Computed values

Crystal & Symmetry & Case & Method & Remark & Result \\
\hline
rhombohedral Hf3N & #167 & Cu_i & DFT (r2SCAN) & - & binding energy of a single interstitial Cu atom -1.76 eV; ΔV_rel(Cu_i) 15.9 Å³; net spin moment change of the simulation cell after inserting one copper atom 0.00 Bohr magnetons \\
LaPd2Pt3 & P6/mmm & interstitial Cu & DFT (r2SCAN) & with one Pd atom pushed out of its site, with the framework broken & binding energy of a single interstitial Cu atom -0.48 eV \\
trigonal In2Al4O9 & #165 & Cu_i & DFT (r2SCAN) & may include the filling of a band, with the framework broken & binding energy of a single interstitial Cu atom -5.57 eV \\
cubic Cd4TeSe3 & #215 & Cu_i & r2SCAN+rVV10 & may include the filling of a band & binding energy of a single interstitial Cu atom -1.83 eV \\
Sc5As4Te & Immm & interstitial Cu & DFT (r2SCAN) & - & binding energy of a single interstitial Cu atom -1.16 eV; ΔV_rel(Cu_i) 12.4 Å³; net spin moment change of the simulation cell after inserting one copper atom 0.00 Bohr magnetons \\
cubic CuGa5O8 & #216 & Cu_i & DFT (r2SCAN) & with the framework broken & binding energy of a single interstitial Cu atom -3.29 eV \\
Ni9GaB8 & Cmcm & interstitial Cu & DFT (r2SCAN) & with one B atom pushed out of its site, with the framework broken & binding energy of a single interstitial Cu atom -2.17 eV \\
WC-type NbN & - & Cu_i & DFT (r2SCAN) & - & binding energy of a single interstitial Cu atom -6.81 eV; ΔV_rel(Cu_i) 13.9 Å³; net spin moment change of the simulation cell after inserting one copper atom 0.00 Bohr magnetons \\